With PBEsol, we obtain for trigonal BaMg$_2$Sb$_2$ (space group P$\bar{3}$m1) a lowest optical-branch frequency at the BZ center (negative for an imaginary mode) of 69.82 cm^-1, an average lattice thermal conductivity at 300 K of 6.178 W/(m K), a κ$_L$ (⊥ c, 300 K) of 6.368 W/(m K), a c-axis component of the lattice thermal conductivity tensor at 300 K of 5.800 W/(m K) and a κ$_l$,avg (300 K, no isotope scattering) of 6.294 W/(m K).